Simulation summary

compound	space group	case	method	remark	computed band gap [eV]
W$_2$Rh$_3$Zn	P4/mmm	(110) surface, 3.9 Å film	HSEsol	-	0.00
CaRhBi	Pnma	(100) surface, 3.6 Å film	PBEsol+DMFT	-	0.00
Mg$_6$Si$_2$N	Fm$\bar{3}$m	(111) surface, 19.5 Å film	HSE06	-	0.00
Rb2TeCl2Br4	I4/m	-	SCAN+rVV10	-	2.19
NbCo	Pmma	-	HSE06	-	0.00
Ag$_2$CuAlTe$_4$	C2	-	LDA	-	0.00
K$_2$CuNbS$_4$	Fddd	-	optB88-vdW	-	2.02
Au$_2$ZnAl$_2$	Pmmn	(010) surface, 8.7 Å film	HSE06	-	0.00
Sc3AsS	P21/m	-	HSE06	-	0.00
UMn4P2	P42/mnm	(001) surface, 8.9 Å film	PBEsol	doubtful	0.00
CsMoTeO$_6$	P312	-	HSE06	doubtful: the cells may differ in a second way, such as a distortion that only some of them made, so their differences needn't come from the stated change	0.00
TiPtSe$_4$	C2/m	-	HSE12	-	1.02
BiSb$_3$S$_2$Se$_2$Te$_2$	Pm	-	HSE06+D3	-	0.46
LuSc$_3$C$_3$	Cc	-	DD-r2SCANH+SOC	-	0.94
Sc5Bi4Se	-	(001) film, about 15 Å thick (on the ordered crystal's own axes)	LDA	-	0.00
Ag$_7$Cu	Cmmm	(100) surface, 19.4 Å film	LDA	-	0.00
Rb$_2$Li$_2$PbO$_4$	C2/m	(010) surface, 5.1 Å film	EV93	-	0.00
Sr2ScO3Cl	P4/nmm	(100) surface, 6.1 Å film	HSE06	-	3.58
AuCu	I41/amd	-	PBEsol	-	0.00
MgAl$_2$GeO$_6$	C2/c	-	PBEsol	-	2.82
yttrium disulfide (YS$_2$)	C2/m	(010) surface, 6.4 Å film	HISS+SOC	-	3.01
SnGe3Se3Te	Amm2	-	B3LYP	-	1.04
WIr	P4/mmm	-	WC	-	0.00
CrTiSiN	R3m	(11$\bar{2}$0) surface, 5.8 Å film	r²SCAN	-	0.00